First-principles data

| Formula | Space group | Case | Method | Result |
|---|---|---|---|---|
| HfZr4Se7Te3 | P3m1 | Br substituting for Se (site 7 of 7), 1 in 21 | HSE06+D3(BJ) | density of states within about 0.4 eV of the Fermi level 0.209 states/eV per atom |
| orthorhombic Pd₁₁Au₄In₉ intermetallic | Cmmm | - | PBEsol | density of states within about 0.4 eV of the Fermi level 0.365 states/eV per atom |
| TaNbC2 | R3m | S substituting for C (site 5 of 8), 12.5% S | HISS | density of states within about 0.4 eV of the Fermi level 0.260 states/eV per atom |
| cubic PdSe₂ (palladium selenide) | Pa-3 | Cd_Pd center, 1 of 8 replaced | PBEsol | density of states within about 0.4 eV of the Fermi level 0.548 states/eV per atom |
| hexagonal PtAu₁₅ intermetallic | P-6m2 | Zn_Au center (site 2 of 5), dopant: Zn, 2.22% | PBEsol | density of states within about 0.4 eV of the Fermi level 0.314 states/eV per atom |
| tetragonal Ti₄CoAg intermetallic | P4/mmm | neutral Ag_Co center, 24-site supercell | PBEsol | density of states within about 0.4 eV of the Fermi level 0.726 states/eV per atom; spin polarisation near the Fermi level 1.19 %; largest spin moment on one atom 0.529 μB |
| monoclinic Ge4 Si3 Sn7 | Cm | As_Ge center (next to 3 Ge and 1 Sn), 1 of 12 replaced | vdW-DF3-opt2 | density of states within about 0.4 eV of the Fermi level 0.161 states/eV per atom |
| Zr5Si4 | P63/mcm | neutral Si vacancy (8-fold site), 36-atom cell | BEEF-vdW | density of states within about 0.4 eV of the Fermi level 0.565 states/eV per atom |
| tetragonal La₃CuN₃ (lanthanum copper nitride) | P4/mmm | neutral V_La center (6-fold site), 28-site supercell | PBEsol | density of states within about 0.4 eV of the Fermi level 0.191 states/eV per atom |
| CsCl-type RuAl | - | - | MS-B86bl | density of states within about 0.4 eV of the Fermi level 0.752 states/eV per atom |
| α-Ta₂C | P-3m1 | Ga_Ta center, dopant: Ga, 16.7% | r2SCAN | density of states within about 0.4 eV of the Fermi level 0.353 states/eV per atom |
| cubic Hf₂MnIr intermetallic | Fm-3m | Cu_Ir center, 1 of 8 replaced | HSE06 | density of states within about 0.4 eV of the Fermi level 0.238 states/eV per atom |